Simulation summary

SrSiV2O8 (P-3) / LDA+U (remark: doubtful) / hole mass (harmonic mean over directions) 3.422 m_e
SrSO2 (Aea2) / MS1 / hole mass (harmonic mean over directions) 1.751 m_e
RhTeBr (P21/m), atomically thin sheet, 2-layer stack / EV93 (remark: doubtful) / hole mass (harmonic mean over directions) 0.322 m_e
ZrGeSeTe3 (Cmc21) / LDA / hole mass (harmonic mean over directions) 0.705 m_e
Sr2PbS3 (C2/c) / PBEsol / hole mass (harmonic mean over directions) 1.050 m_e / median energy of the optical transitions 4.520 eV
Rb6Tl3AsP2 (C2) / PBEsol / hole mass (harmonic mean over directions) 0.538 m_e / shear modulus (Hill average) 7.14 GPa / Young's modulus (Hill average) 18.67 GPa / highest zone-centre vibration of the computed cell 235.8 cm⁻¹ / energy of mixing from Rb2TlAs and Rb2TlP in the Amm2 structure 0.225 meV/atom / Poisson's ratio (Hill average) 0.308
AgTl2CrCl6 (C2/m) / PBEsol (remark: doubtful) / hole mass (harmonic mean over directions) 2.016 m_e
Li4CuNCl2 (Immm) / EV93 (remark: doubtful) / hole mass (harmonic mean over directions) 1.140 m_e
InAl3GaSb5 (Cm) / r2SCAN+D4 / hole mass (harmonic mean over directions) 0.163 m_e / median energy of the optical transitions 3.686 eV
KNaTa2O6 (P4/mmm) / r2SCAN (remark: doubtful) / hole mass (harmonic mean over directions) 1.531 m_e
ordered Al0.5Ga1.5Te5 (P1) / r2SCAN+D3(BJ) / hole mass (harmonic mean over directions) 0.309 m_e / energy of mixing from Al2Te5 and Ga2Te5 in the C2/m structure 0.719 meV/atom
At2Br (C2), atomically thin sheet, 4-layer stack / HSE06+D3(BJ) (remark: doubtful) / hole mass (harmonic mean over directions) 1.179 m_e
La2YIn3Se5S (P1) / r2SCAN / hole mass (harmonic mean over directions) 0.310 m_e / energy of mixing from La2YIn3S6 and La2YIn3Se6 in the C2/m structure -1.153 meV/atom
CuAuB2S4 (P1) / mBJ / hole mass (harmonic mean over directions) 1.358 m_e
Ba2SrSi3O9 (R-3m) / HSE06 / hole mass (harmonic mean over directions) 1.839 m_e / energy of mixing from BaSiO3 and SrSiO3 in the R-3m structure 11.21 meV/atom
As3PTe6 (Cm) / r2SCAN+D3(BJ) (remark: doubtful: the gap is so narrow that the bands may be inverted) / hole mass (harmonic mean over directions) 0.145 m_e
La2YLuO6 (R3) / SCAN / hole mass (harmonic mean over directions) 1.571 m_e
Cd4MgZnS6 (P1) / TM / hole mass (harmonic mean over directions) 0.400 m_e
MgHg2Te3 (Imm2) / HLE16 / hole mass (harmonic mean over directions) 0.234 m_e
CaMgTaN3 (P21/m) / PBEsol / hole mass (harmonic mean over directions) 0.813 m_e
BaPbSrCaTe4 (P2/m) / r2SCAN / hole mass (harmonic mean over directions) 0.590 m_e / shear modulus (Hill average) 20.94 GPa / Young's modulus (Hill average) 52.66 GPa / energy of mixing from Ba2SrCaTe4 and Pb2SrCaTe4 in the P2/m structure 21.49 meV/atom / Poisson's ratio (Hill average) 0.257 / longitudinal speed of sound in a polycrystal 3.436 km/s
In10AlGaP12 (Cm) / r2SCAN / hole mass (harmonic mean over directions) 0.202 m_e / energy of mixing from In5AlP6 and In5GaP6 in the Pm structure 0.150 meV/atom
CsLaTe2 (R-3m) / r2SCAN+D3(BJ)-ATM / hole mass (harmonic mean over directions) 0.529 m_e
CdZnGe2O6 (C2/c) / PBEsol (remark: doubtful) / hole mass (harmonic mean over directions) 2.373 m_e
KNaAuAsO4 (I-4) / TASK / hole mass (harmonic mean over directions) 3.006 m_e
ThOHCl (R-3m) / r2SCAN / hole mass (harmonic mean over directions) 0.938 m_e
strontium gallate (SrGa2O4) (Fd-3m) / r2SCAN / hole mass (harmonic mean over directions) 2.698 m_e / shear modulus (Hill average) 26.29 GPa / Young's modulus (Hill average) 74.61 GPa / elastic constant C11 161.5 GPa / elastic constant C12 149.4 GPa / elastic constant C44 61.57 GPa
Cs3TlCd2Ti2O8 (P-4) / BEEF-vdW (remark: doubtful) / hole mass (harmonic mean over directions) 2.757 m_e
Y3AsP2O12 (C222) / r2SCAN (remark: doubtful) / hole mass (harmonic mean over directions) 4.363 m_e
Li2SeO4 (P4122) / LDA (remark: doubtful) / hole mass (harmonic mean over directions) 2.837 m_e
ordered PbS0.5Te0.5, atomically thin sheet / PBEsol (remark: doubtful: it relaxed to a cell whose proportions differ from the given one's by over 8%) / hole mass (harmonic mean over directions) 0.294 m_e
CsPdBr3 (C2/c) / r2SCAN (remark: doubtful) / hole mass (harmonic mean over directions) 3.398 m_e